| Crystal | Space group | Case | Theory | Surface energy σ [J/m²] |
|---|---|---|---|---|
| TlSc4Se3 | P63/mmc | (10-13) surface | r2SCAN | 0.91 |
| Nd11Ir4Tl9 | Cmmm | (110) surface | r2SCAN | 0.84 |